Simulation summary

- VTiZr2S8 (P-3m1), at 1 GPa: r2SCAN+D3(BJ) largest local magnetic moment (spin contribution) 1.309 μB
- Cu3As2O8 (P-1): r2SCAN (remark: not the ground state) largest local magnetic moment (spin contribution) 0.723 μB
- SnCoF6 (I4/m), spins alternating (101) planes: vdW-DF-cx largest local magnetic moment (spin contribution) 2.643 μB
- IrRb4O4 (C2/m): TPSS largest local magnetic moment (spin contribution) 0.487 μB
- Pd4Fe (I4/m), spins parallel: AM05 largest local magnetic moment (spin contribution) 3.204 μB
- CrTiBr5 (Immm): r2SCAN (remark: doubtful) largest local magnetic moment (spin contribution) 3.882 μB
- Ni2SSe (P-4m2), on the lattice of Pt2SSe: HSE12s (remark: doubtful) largest local magnetic moment (spin contribution) 0.011 μB
- Co2Pt2NiAl5 (Amm2), +2.4% uniaxial strain along [010]: PBEsol (remark: doubtful) largest local magnetic moment (spin contribution) 0.189 μB
- VTiO4 (Pmc21), on the lattice of NbVO4: HSEsol largest local magnetic moment (spin contribution) 0.835 μB
- CoCs5SO2 (P4/mmm): HSE06 largest local magnetic moment (spin contribution) 1.912 μB
- AuMn3N (P-4m2), +3% biaxial strain in the (110) plane: HSE06 largest local magnetic moment (spin contribution) 4.131 μB
- UCs2I6 (P-3m1): PBEsol largest local magnetic moment (spin contribution) 2.030 μB